Calculated properties

Crystal; Space group; Method; Remark; Result; measured
Ti2NiO5; Cmcm; r2SCAN+U; without LO-TO splitting; highest zone-center phonon frequency 789 cm-1; -
LuK3Si2O7; P63/mmc; r2SCAN meta-GGA; has imaginary modes; "electronic permittivity 2.64; refractive index 1.62; birefringence 0.010; reflectance below the gap 0.056; electronic polarisability 16.7 Å³ per formula unit; highest polar longitudinal frequency 1102 cm-1"; -
La2Hf2O7 (LHO); Cmc21; r2SCAN meta-GGA; -; "electronic permittivity 4.30; ionic permittivity 28.5; refractive index 2.07; birefringence 0.046; reflectance below the gap 0.122; electronic polarisability 20.0 Å³ per formula unit"; -
moncheite (platinum ditelluride); -; r2SCAN+rVV10; -; "mean linear thermal expansion (100 K) 10.1 ppm/K; mean linear thermal expansion (200 K) 11.4 ppm/K; mean linear thermal expansion (300 K) 11.7 ppm/K; mean linear thermal expansion (400 K) 11.8 ppm/K; mean linear thermal expansion (500 K) 11.8 ppm/K; mean linear thermal expansion (700 K) 11.8 ppm/K"; linear thermal expansion coefficient 5.8 10⁻⁶/K (Cd(OH)2 type, powder, along a, 293 to 1143 K, high-temperature X-ray diffraction)